Formula	System	Functional	Remark	¹⁷O quadrupolar coupling constant C_Q [MHz]
low-density a-InGaZnO₄ model with ρ = 4.75 g·cm⁻³	O atom (bonded to 1 Ga and 3 Zn at 1.84 to 2.16 Å), pristine structure from quench run 1	HSE06 on r²SCAN geometries	such values missed their lab check; a learned potential made the glass	3.35